DFT results

Q: What does HSE06-D3(BJ)//r2SCAN+rVV10 give for the ligand transfer F* + Al(CH3)3 → CH3* + AlF(CH3)2, which hands CH3 to a top Sn atom (originally bonded to 6 F) on SnF₄(001) facet (surface unit cell of 1.65 nm²) (remark: not checked against measurements; its electronic state is in doubt)?
A: The binding energy of the reactant on the surface before reaction (negative if bound) is -0.50 eV.

Task: estimate the ωB97M-V//ωB97X-D3(BJ) result for H⁺ elimination from CHF₂I⁺ in vacuum to yield CF₂I (remark: not checked against measurements).
Answer: dissociation energy D_0 7.79 eV

Q: What does ωB97X-D3(BJ) give for gaseous TaCl5(CO) (name: carbonylpentachlorotantalum)?
A: The zero-point vibrational energy (ZPVE) is 0.392 eV, the lowest harmonic vibrational wavenumber is 65 cm⁻¹ and the maximum harmonic wavenumber ν̃_max is 2311 cm⁻¹.

Q: What does rev-vdW-DF2 give for the surface dissociation step Al(C₂H₅)Cl₂* + * → Al(C₂H₅)Cl* + Cl* on Al/Ir-terminated IrAl(110)?
A: The aluminum-chlorine distance in the activated complex (bond being broken) is 2.87 Å, the ν_imag of the transition state (magnitude, slab frozen) is 93 cm⁻¹, the Q_ads^TS (Bader, net) is 0.03 e and the ZPVE correction to the forward barrier height is -0.01 eV.

Q: What does HSE06 ΔSCF on r2SCAN geometries give for the O atom (of those within 4 Å) whose 1s level changes most at an O vacancy (charge +2) in amorphous InGaZnO₄ cooled from the melt at 3 K/ps (remark: not checked against measurements; a learned potential made the glass; without the cell's charged background, about 0.2 eV higher per unit of positive charge; some sites aren't minima in HSE06; some sites include a lasting rearrangement of the glass)?
A: The mean O 1s binding energy of 28 sites minus that of all O atoms in the defect-free film is 0.38 eV, the O 1s BE shift vs. the defect-free film's O mean (lowest of 28 sites) is -0.39 eV, the O 1s chemical shift with respect to the average O 1s binding energy in the defect-free film, highest of 28 sites is 1.16 eV, the mean core-level binding-energy shift ΔE_B of O 1s (3 sites bonded to 2 In and 2 Ga, zero at the O average of the defect-free film) is 0.50 eV, the mean shift in O 1s core-electron binding energy (ΔCEBE) across the 3 sites whose first coordination shell is 2 In, 1 Ga and 1 Zn, measured from the O average in the defect-free film is 0.30 eV and the mean shift in O 1s core-electron binding energy (ΔCEBE) across the 3 sites whose first coordination shell is 1 In, 2 Ga and 1 Zn, measured from the O average in the defect-free film is 0.78 eV.

Task: estimate the r2SCAN+rVV10//rev-vdW-DF2 result for the reaction cyclo[C(CCH2)CCHCHCH]* → cyclo[C(C)CCHCHCH]* + CH2* on Ni/Si-terminated NiSi(111) (remark: not checked against measurements; the surface itself rearranges).
Answer: reaction energy relative to isolated adsorbed species, without coadsorbate interactions -0.21 eV

Task: estimate the CCSD(T)//ωB97X-D3(BJ) result for the TaBr + Br channel of gas-phase TaBr₂ dissociation (remark: not checked against measurements; includes a large, rough spin-orbit shift; a ground state's spin is unsure).
Answer: bond dissociation energy (BDE) at 0 K 4.37 eV

Task: estimate the rev-vdW-DF2 result for HfCp adsorbed on Si-terminated HfSi(210) (axes b < c < a) (remark: this method missed its lab check).
Answer: formation energy relative to Hf(s), CH₄(g) and H₂(g) 4.38 eV

Q: What does optB88-vdW//r2SCAN+rVV10 give for the reaction MoCl5 → MoCl4* + Cl* at a full inhibitor layer of ethanethiol (bound by EtSH + OH* → C2H5S* + H2O; 4.5 per nm²) on amorphous Al₂O₃ film surface with an areal OH density of 7.2/nm² (1.11 nm² surface unit cell) (remark: not checked against measurements; a surface atom is drawn up, over an unknown barrier; one patch of a glass that a learned potential made; the slab has a lower form)?
A: The reaction energy to the adsorbed products, relative to the separated reactants is -0.43 eV.

Task: estimate the PBEsol + harmonic transition-state theory on rescaled r2SCAN geometries and vibrations result for diffusion of interstitial oxygen in titanium trialuminide (I4/mmm, No. 139) (along the fastest axis, almost isotropic, O₂ pressure of 1 bar, dilute-solution approximation, compound formation neglected) (remark: not checked against measurements; beyond the dilute limit, so only a formal value).
Answer: log10 permeability in atoms/(m·s) at 100 °C 43.8, log10 permeability in atoms/(m·s) at 400 °C 32.3 and log10 permeability in atoms/(m·s) at 800 °C 27.0

Task: estimate the r²SCAN result for diffusion of interstitial nitrogen in vanadium (Im3̄m, No. 229) (at the highest-energy saddle point for 3D diffusion, N coordinated by 4 V) (remark: run without spin, though r2SCAN would give the crystal moments).
Answer: lower vibrational energy ħω of N perpendicular to the migration path (host atoms fixed) 73 meV and energy ħω of the higher of the two N modes transverse to the diffusion path (frozen lattice) 73 meV

Q: What does DFT-LDA give for wurtzite Zn0.67Mg0.33O with Y on 12.5% of the cation sites and compensating vacancies on 6.25% of the cation sites (stress-free, one quasi-random Zn23Mg16Y6O48 cell, single domain) (remark: not checked against measurements)?
A: The stiffness coefficient C11 is 149 GPa, the stiffness coefficient C12 is 96 GPa, the stiffness coefficient C13 is 84 GPa, the stiffness coefficient C33 is 149 GPa and the stiffness coefficient C44 is 35 GPa.

Q: What does RPBE//rev-vdW-DF2 give for the reaction cyclo[CH2CH2CH2CH2CH2]* → cyclo[CH2CH2CH2CH2CH]* + H* on Mo/N-terminated β-Mo2N(001) (remark: not checked against measurements)?
A: The reaction energy relative to isolated adsorbed species, without coadsorbate interactions is 0.20 eV.

Task: estimate the harmonic transition-state theory on RPBE//rev-vdW-DF2 result for CHCHCCHO* + O* → CHCHCCO* + OH* on Ir(111).
Answer: log10 of the forward rate constant in site⁻¹ s⁻¹ at 200 °C and unit coverages -6.3, log10 of the forward rate constant in site⁻¹ s⁻¹ at 300 °C and unit coverages -2.9, log10 of the forward rate constant in site⁻¹ s⁻¹ at 400 °C and unit coverages -0.5 and log10(k_rev/s⁻¹) at 300 °C, per site at unit coverages -4.1

Q: What does optB88-vdW//rev-vdW-DF2 give for adsorbed cyclo[CH(SiI₃)CHCHCHCH] on the Si-terminated Mo₃Si(110) surface (remark: the same calculation in rev-vdW-DF2 missed its lab check on binding energies)?
A: The adsorption free energy in the harmonic approximation at 200 °C and 10 Pa is -0.91 eV, the adsorption free energy in the harmonic approximation at 300 °C and 10 Pa is -0.61 eV and the adsorption free energy in the harmonic approximation at 400 °C and 10 Pa is -0.32 eV.

Q: What does r2SCAN+rVV10 give for H2O2 adsorbed on amorphous SiO2 with 4.1 Si-CH3 per nm² (coverage 0.69 per nm², intact) (remark: one small patch, and a learned potential made the glass; at best metastable, as a reacted form is lower in r2SCAN+rVV10)?
A: The minimum H···O distance of the O–H···O hydrogen bonds donated by the adsorbate is 1.80 Å, the largest change in O–H bond distance upon adsorption is 0.008 Å and the largest-magnitude change in O-O bond length on adsorption (signed) is -0.001 Å.